Experimentally, unstrained Nb2AlC (MAX phase) has a band gap of 0 eV (metallic, no gap). Within vdW-DF3-opt2, Nb2AlC [R3m] (on the lattice of Nb2GaC) is found to have a calculated E_gap of 0.00 eV.
Within rVV10, AlO [Imm2] (on the lattice of GaO) is found to have a calculated E_gap of 2.11 eV.
TiTaCuC [R3m] was studied in LDA, where its calculated E_gap equals 0.00 eV.
Within evGW0@r2SCAN, SrHfN₂ [P4/nmm] is found to have a calculated E_gap of 2.75 eV.
Within HSE06+D3(BJ), Ca₄AgAs [P2/m] is found to have a calculated E_gap of 0.00 eV.
WTa₂S₂Se₄ [Cm] was studied in HSE06+D3(BJ), where its calculated E_gap equals 0.23 eV.
NbSnS₂Se₂ [P1̄] was studied in r2SCAN+D3(BJ), where its calculated E_gap equals 0.00 eV.
Within HSE06, InAl3P2Bi2 [Cmm2] is found to have a calculated E_gap of 0.47 eV.
Sr₂CN₂BrI [Cm] was studied in PBEsol, where its calculated E_gap equals 3.93 eV.
Within HSE06+D3, Ca₂ClFAt₂ [P4̄m2] is found to have a calculated E_gap of 4.08 eV.
Al2B3N5 [R3m] (at 10 GPa) was studied in SCAN0, where its calculated E_gap equals 5.11 eV.
Within HSEsol, Nb₄N₅ [I4/m] (+1.5% uniaxial strain along [100], other dimensions held) is found to have a calculated E_gap of 0.00 eV.
Within optB88-vdW, Ru₂CuAg [Pmmm] is found to have a calculated E_gap of 0.00 eV.
CsRbCaCl₄ [I4mm] (-1.2% biaxial strain in the (001) plane) was studied in HSE06, where its calculated E_gap equals 6.36 eV.
Within HSE06+D3(BJ), Ga₂S₅ [C2/m] is found to have a calculated E_gap of 2.11 eV.
Within r2SCAN+D3(BJ)-ATM, Ba3Lu2O7 [I4/mmm] (+2% biaxial strain in the (110) plane) is found to have a calculated E_gap of 0.00 eV.
Within HSE06, RbPBr₆ [C2/m] (+3% biaxial strain in the (001) plane, other dimensions held) is found to have a calculated E_gap of 1.61 eV.
MnNi₇ [Fm3̄m] was studied in PBEsol, where its calculated E_gap equals 0.00 eV.
Mg2Zn2S3Se [Pm] (+1.6% uniaxial strain along [010], other dimensions held) was studied in r2SCAN0, where its calculated E_gap equals 4.39 eV.
Within r2SCAN, PbSi₂CGe₂ [P3m1] (+1% biaxial strain in the (11-20) plane) is found to have a calculated E_gap of 0.00 eV.
Within HSEsol, Ru2ZrGe [P4/mmm] is found to have a calculated E_gap of 0.00 eV.
Within HSE06, LuMoO₄Cl [P1̄] (-1% biaxial strain in the (001) plane) is found to have a calculated E_gap of 4.21 eV.
Within DD-r2SCANH, Ca₆ZrSe₈ [Fm3̄m] (-2.25% biaxial strain in the (001) plane, other dimensions held) is found to have a calculated E_gap of 3.01 eV.
Ga₂Sb [P6₃/mmc] (+2.4% uniaxial strain along [0001], other dimensions held) was studied in HSE06, where its calculated E_gap equals 0.00 eV.
HfZnAl₂ [Cmmm] was studied in HSE06, where its calculated E_gap equals 0.00 eV.
BaSrH₃I [C2/m] was studied in HISS+SOC, where its calculated E_gap equals 3.40 eV.
BaMgZnGa₂ [F222] was studied in PBEsol+D3(BJ), where its calculated E_gap equals 0.00 eV.
Within BEEF-vdW, MgInI₂Cl [P4/mmm] is found to have a calculated E_gap of 2.26 eV.
Within r2SCAN+SOC, InGa2B2Sb5 [R3m] is found to have a calculated E_gap of 0.00 eV.
As measured, unstrained AgGaO2 (α, delafossite, R-3m) has a band gap of 2.38 eV. alpha-AgGaO₂ [R3̄m] (+4.5% shear strain between [1-100] and [11-20]) was studied in HSE06, where its calculated E_gap equals 1.99 eV.
Within LDA, Nb2P3 [P-6m2] is found to have a calculated E_gap of 0.00 eV.
K5H4F [Immm] was studied in PBEsol+D3, where its calculated E_gap equals 3.47 eV.